formula; case; functional; remark; result
sublimation 1/2 Mg2(thd)2(dmamp)2(s) → MgC17H33NO3(g); molecular crystal, space group P-1, 1 formula unit per primitive cell; rev-vdW-DF2; "this method missed its lab check on differences between like compounds; this functional's sublimation energies depend on the pseudopotentials"; "vibrationless sublimation energy Δ_subE at 0 K 206.4 kJ mol⁻¹; sublimation enthalpy at 298 K from the static energy with a −2RT correction 201.5 kJ mol⁻¹"
sublimation of 2 mol of solid HfI4 to 1 mol of gaseous Hf2I8; chain structure, space group C2/c, 4 formula units per primitive cell; PBE0-D4//rev-vdW-DF2; the same calculation in rev-vdW-DF2 missed its lab check on differences between like compounds; "vibrationless sublimation energy Δ_subE at 0 K 228.3 kJ mol⁻¹; heat of sublimation at 298 K 223.5 kJ mol⁻¹"
solid Co(C13H14) (C13H14 has SMILES c1c[cH-]c(CCCc2ccc[cH-]2)c1); molecular crystal, space group Pc, 2 formula units per primitive cell; PBE0-D4//rev-vdW-DF2; the same calculation in rev-vdW-DF2 missed its lab check on differences between like compounds; "vibrationless sublimation energy Δ_subE at 0 K 88.3 kJ mol⁻¹; sublimation enthalpy at 298 K from the static energy with a −2RT correction 83.4 kJ mol⁻¹; D4 dispersion correction to the static sublimation energy 98.2 kJ mol⁻¹"
sublimation 1/2 Rh2(cod)2Cl2(s) → RhC8ClH12(g); molecular crystal, space group P21/c, 4 formula units per primitive cell; rev-vdW-DF2; "this method missed its lab check on differences between like compounds; this functional's sublimation energies depend on the pseudopotentials"; "vibrationless sublimation energy Δ_subE at 0 K 182.0 kJ mol⁻¹; sublimation enthalpy at 298 K from the static energy with a −2RT correction 177.0 kJ mol⁻¹"
the sublimation 1/2 Ga2(OtBu)6(s) → GaC12H27O3(g); molecular crystal, space group P-1, 1 formula unit per primitive cell, hypothetical packing copied from the In analogue, an ordered model of a disordered crystal; PBE0-D4//rev-vdW-DF2; the same calculation in rev-vdW-DF2 missed its lab check on differences between like compounds; "vibrationless sublimation energy Δ_subE at 0 K 161.6 kJ mol⁻¹; heat of sublimation at 298 K 156.9 kJ mol⁻¹"
sublimation Ga2(tBu)2(NEtMe)2Cl2(s) → Ga2(tBu)2(NEtMe)2Cl2(g); molecular crystal, space group P-421c, 4 formula units per primitive cell, hypothetical packing copied from the Al analogue; r2SCAN-D4//rev-vdW-DF2; the same calculation in rev-vdW-DF2 missed its lab check on differences between like compounds; "vibrationless sublimation energy Δ_subE at 0 K 113.3 kJ mol⁻¹; sublimation enthalpy at 298 K from the static energy with a −2RT correction 108.4 kJ mol⁻¹; D4 dispersion correction to the static sublimation energy 71.2 kJ mol⁻¹"
solid C18H40Cl2N2Si4; molecular crystal, space group P21/c, 2 formula units per primitive cell; rev-vdW-DF2; "this method missed its lab check on differences between like compounds; this functional's sublimation energies depend on the pseudopotentials"; "vibrationless sublimation energy Δ_subE at 0 K 137.6 kJ mol⁻¹; sublimation enthalpy at 298 K from the static energy with a −2RT correction 132.7 kJ mol⁻¹; E(unrelaxed isolated molecule) − E(crystal per molecule) 145.9 kJ mol⁻¹; molecular relaxation energy (gas-phase minimum minus isolated molecule at its crystal geometry) -8.3 kJ mol⁻¹"
sublimation of crystalline Nb4Cl16F4 as intact molecules; molecular crystal, space group P-1, 1 formula unit per primitive cell; r2SCAN+rVV10//rev-vdW-DF2; the same calculation in rev-vdW-DF2 missed its lab check on differences between like compounds; "vibrationless sublimation energy Δ_subE at 0 K 161.8 kJ mol⁻¹; heat of sublimation at 298 K 156.9 kJ mol⁻¹"
sublimation Ga2(C4H11N2)2(Me)4(s) → Ga2(C4H11N2)2(Me)4(g) (C4H11N2 has SMILES CC(C)(C)N[NH-]); molecular crystal, space group Pca21, 4 formula units per primitive cell, an ordered model of a disordered crystal; rev-vdW-DF2; "this method missed its lab check on differences between like compounds; this functional's sublimation energies depend on the pseudopotentials"; "vibrationless sublimation energy Δ_subE at 0 K 120.3 kJ mol⁻¹; sublimation enthalpy at 298 K from the static energy with a −2RT correction 115.4 kJ mol⁻¹; E(unrelaxed isolated molecule) − E(crystal per molecule) 123.5 kJ mol⁻¹; molecular relaxation energy (gas-phase minimum minus isolated molecule at its crystal geometry) -3.2 kJ mol⁻¹"
solid Ni(hfac)2(thf)2; molecular crystal, space group P42/mnm, 2 formula units per primitive cell; PBE0-D4//rev-vdW-DF2; the same calculation in rev-vdW-DF2 missed its lab check on differences between like compounds; "vibrationless sublimation energy Δ_subE at 0 K 92.5 kJ mol⁻¹; sublimation enthalpy at 298 K from the static energy with a −2RT correction 87.5 kJ mol⁻¹; D4 dispersion correction to the static sublimation energy 126.2 kJ mol⁻¹"
solid Ga2(C10H22N2O2)(iPr)4 (C10H22N2O2 has SMILES CC(C)(C)N([O-])CCN([O-])C(C)(C)C); molecular crystal, space group P21/c, 4 formula units per primitive cell; r2SCAN+rVV10//rev-vdW-DF2; the same calculation in rev-vdW-DF2 missed its lab check on differences between like compounds; "vibrationless sublimation energy Δ_subE at 0 K 148.6 kJ mol⁻¹; sublimation enthalpy at 298 K from the static energy with a −2RT correction 143.7 kJ mol⁻¹"
crystalline Ga(C2H7N)H3 (C2H7N SMILES: CNC); molecular crystal, space group C2/c, 4 formula units per primitive cell; PBE0-D4//rev-vdW-DF2; the same calculation in rev-vdW-DF2 missed its lab check on differences between like compounds; "vibrationless sublimation energy Δ_subE at 0 K 78.6 kJ mol⁻¹; heat of sublimation at 298 K 74.0 kJ mol⁻¹; D4 dispersion correction to the static sublimation energy 50.7 kJ mol⁻¹"